First-principles data

Si(100)-(2×1) surface with every surface dimer terminated by one Cl per atom, etch step (*Ge)2SiCl2 + Cl2(g) → (*Ge)SiCl3 + *GeCl (Cl2 breaking the Si-Ge back bond; once the site has reacted with 1 Cl2; Ge in place of three of the site's Si neighbours), lateral cell area of 1.18 nm² / r2SCAN+rVV10 (remark: includes the strain of a crowded layer) / length of the Si–Cl bond formed in the reaction, in the product geometry 2.08 Å / length of the Ge–Cl bond formed in the reaction, in the product geometry 2.27 Å